Calculated properties

1. amorphous In-Ga-Zn oxide (In:Ga:Zn = 1:4:1), In atom (bonded to 5 O; 3.97 Å from the defect) at an O vacancy (charge +2; the missing O was bonded to 1 In and 2 Ga; nearest metals In at 1.8 Å, Ga at 2.2 Å, Ga at 2.5 Å, In at 3.2 Å and Ga at 3.5 Å): HSE06 on r2SCAN geometries (remark: such values missed their lab check, which had only other elements; a learned potential made the glass; includes a lasting rearrangement of the glass) C_Q(¹¹⁵In) 141 MHz
2. amorphous oxide of In and Zn in the atomic ratio 1:2, In atom (bonded to 4 O at 2.05 to 2.23 Å), defect-free quenched configuration #5: r²SCAN (remark: such values missed their lab check, which had only other elements; a learned potential made the glass) C_Q(¹¹⁵In) 254 MHz, EFG asymmetry parameter η 0.88
3. amorphous oxide of In and Zn in the atomic ratio 2:1, In atom (bonded to 5 O at 2.08 to 2.15 Å), defect-free quenched configuration #7: r²SCAN (remark: such values missed their lab check, which had only other elements; a learned potential made the glass) C_Q(¹¹⁵In) 205 MHz, EFG asymmetry parameter η 0.46
4. amorphous In-Ga-Zn oxide (In:Ga:Zn = 2:1:1), In atom (neighbours O at 2.07, 2.09, 2.15, 2.17 and 2.24 Å; nearest metal Ga at 3.14 Å; 3.64 Å from the defect) at an O vacancy (charge +2; the missing O was bonded to 2 Ga and 1 Zn; nearest metals Ga at 1.8 Å, Zn at 1.9 Å, Ga at 2.7 Å, Ga at 2.7 Å and Ga at 3.4 Å): LAK on r2SCAN geometries (remark: such values missed their lab check, which had only other elements; a learned potential made the glass) C_Q(¹¹⁵In) -162 MHz, EFG asymmetry parameter η 0.61
5. a-In–Ga–Zn–O with cation ratio In:Ga:Zn = 10:1:1, In atom (bonded to 5 O; 2.96 Å from the defect) at interstitial H (charge +1; as a hydroxyl; nearest metals Zn at 2.5 Å, In at 2.8 Å, In at 2.9 Å, In at 3.0 Å and In at 3.0 Å): r²SCAN (remark: such values missed their lab check, which had only other elements; a learned potential made the glass; the structure isn't a minimum in HSE06; includes a lasting rearrangement of the glass) C_Q(¹¹⁵In) -198 MHz, EFG asymmetry parameter η 0.77
6. amorphous In2O3, In atom (with a share of the trapped electrons; neighbours O at 2.10, 2.20, 2.27 and 2.29 Å; nearest metal In at 2.83 Å; 3.26 Å from the defect) at interstitial H (charge -1; as a hydroxyl; nearest metals In at 2.6 Å, In at 2.7 Å, In at 2.9 Å, In at 3.2 Å and In at 3.2 Å): LAK on r2SCAN geometries (remark: such values missed their lab check, which had only other elements; a learned potential made the glass; metals trap two of the electrons, and in HSE06 such forms are almost never as stable as charge +1; includes a lasting rearrangement of the glass) C_Q(¹¹⁵In) -238 MHz, EFG asymmetry parameter η 0.28
7. a-In–Ga–Zn–O with cation ratio In:Ga:Zn = 4:1:1, In atom (bonded to 6 O; 3.84 Å from the defect) at an O vacancy with one H 3.5 Å away (charge -1; as H on metal; the missing O was bonded to 2 In and 1 Ga; the metals nearest to the vacant site are In at 1.7 Å, In at 1.8 Å, In at 2.1 Å, In at 3.0 Å and In at 3.6 Å): r²SCAN (remark: such values missed their lab check, which had only other elements; a learned potential made the glass; it may ionize in a larger cell; metals trap two of the electrons, and in HSE06 such forms are almost never as stable as charge +1) C_Q(¹¹⁵In) -177 MHz, EFG asymmetry parameter η 0.36
8. amorphous oxide of In and Ga in the atomic ratio 3:1, In atom (bonded to 6 O; 3.18 Å from the defect) at an O vacancy holding two H (charge +2; as one H on metal and a hydroxyl; the missing O was bonded to 3 In and 1 Ga; nearest metals Ga at 2.0 Å, In at 2.1 Å, In at 2.2 Å, In at 2.4 Å and In at 3.6 Å): HSE06 on r2SCAN geometries (remark: such values missed their lab check, which had only other elements; a learned potential made the glass) C_Q(¹¹⁵In) 160 MHz
9. amorphous oxide of In and Ga in the atomic ratio 2:1, In atom (bonded to 6 O; 3.98 Å from the defect) at an O vacancy holding one H (charge +1; as H on metal; the missing O was bonded to 4 In; nearest metals In at 2.1 Å, In at 2.1 Å, In at 2.4 Å, In at 2.5 Å and Ga at 3.4 Å): r²SCAN (remark: such values missed their lab check, which had only other elements; a learned potential made the glass) C_Q(¹¹⁵In) -237 MHz, EFG asymmetry parameter η 0.46
10. amorphous In-Ga-Zn oxide (In:Ga:Zn = 2:3:1), In atom (bonded to 5 O; 3.24 Å from the defect) at an O vacancy holding one H (charge +1; as H on metal; the missing O was bonded to 1 In, 1 Ga and 1 Zn; nearest metals In at 1.7 Å, Zn at 2.1 Å, Ga at 2.4 Å, In at 3.2 Å and In at 3.4 Å): LAK on r2SCAN geometries (remark: such values missed their lab check, which had only other elements; a learned potential made the glass; includes a lasting rearrangement of the glass) C_Q(¹¹⁵In) -132 MHz
11. InGaZnO₄ quenched into the amorphous state at 3 K ps⁻¹, In atom (neighbours O at 2.04, 2.07, 2.10, 2.24, 2.30 and 2.62 Å; nearest metal Ga at 2.95 Å; 3.1 Å from the defect) at interstitial H (charge +1; as a hydroxyl; nearest metals Ga at 2.5 Å, In at 2.7 Å, Ga at 2.9 Å, In at 3.1 Å and Zn at 3.1 Å): HSE06 on r2SCAN geometries (remark: such values missed their lab check, which had only other elements; a learned potential made the glass) C_Q(¹¹⁵In) 311 MHz, EFG asymmetry parameter η 0.71
12. amorphous oxide of In and Zn in the atomic ratio 5:1, In atom (bonded to 5 O; 3.76 Å from the defect) at an O vacancy holding one H (charge -1; as H on metal; the missing O was bonded to 4 In; nearest metals In at 1.9 Å, In at 2.0 Å, In at 2.3 Å, In at 2.9 Å and Zn at 3.7 Å): HSE06 on r2SCAN geometries (remark: such values missed their lab check, which had only other elements; a learned potential made the glass; it may ionize in a larger cell; metals trap two of the electrons, and in HSE06 such forms are almost never as stable as charge +1) C_Q(¹¹⁵In) 249 MHz
13. a-In–Ga–Zn–O with cation ratio In:Ga:Zn = 3:2:1, In atom (neighbours O at 2.00, 2.03, 2.11 and 2.14 Å; nearest metal In at 3.24 Å; 3.63 Å from the defect) at interstitial H (charge +1; as a hydroxyl; nearest metals Ga at 2.4 Å, Zn at 2.5 Å, Ga at 2.8 Å, Zn at 2.9 Å and Ga at 3.1 Å): r²SCAN (remark: such values missed their lab check, which had only other elements; a learned potential made the glass; the sign means little, as η is near 1) C_Q(¹¹⁵In) 408 MHz, EFG asymmetry parameter η 0.98
14. a-In–Ga–Zn–O with cation ratio In:Ga:Zn = 5:1:3, In atom (bonded to 5 O; to 4 O without the defect; 3.64 Å from the defect) at an O vacancy holding one H (charge +1; as H on metal; the missing O was bonded to 4 In; nearest metals In at 2.0 Å, In at 2.0 Å, In at 2.3 Å, In at 3.6 Å and In at 3.6 Å): LAK on r2SCAN geometries (remark: such values missed their lab check, which had only other elements; a learned potential made the glass) C_Q(¹¹⁵In) 222 MHz
15. a-In–Ga–Zn–O with cation ratio In:Ga:Zn = 2:1:3, In atom (with a share of the trapped electrons; neighbours O at 2.05, 2.18, 2.50 and 2.50 Å; nearest metal In at 2.72 Å; 1.36 Å from the defect) at an O vacancy holding one H (charge -1; as H on metal; the missing O was bonded to 2 In and 2 Zn; nearest metals In at 1.4 Å, In at 2.3 Å, Zn at 2.4 Å, Zn at 3.1 Å and Zn at 3.1 Å): LAK on r2SCAN geometries (remark: such values missed their lab check, which had only other elements; a learned potential made the glass; it may ionize in a larger cell; metals trap two of the electrons, and in HSE06 such forms are almost never as stable as charge +1) C_Q(¹¹⁵In) -418 MHz, EFG asymmetry parameter η 0.84
16. amorphous oxide of In and Zn in the atomic ratio 1:1, In atom (bonded to 6 O; 3.57 Å from the defect) at an O vacancy holding one H (charge -1; as H on metal; the missing O was bonded to 1 In and 2 Zn; nearest metals Zn at 1.7 Å, In at 1.9 Å, Zn at 2.0 Å, Zn at 3.1 Å and Zn at 3.4 Å): LAK on r2SCAN geometries (remark: such values missed their lab check, which had only other elements; a learned potential made the glass; it may ionize in a larger cell; metals trap two of the electrons, and in HSE06 such forms are almost never as stable as charge +1) C_Q(¹¹⁵In) 63 MHz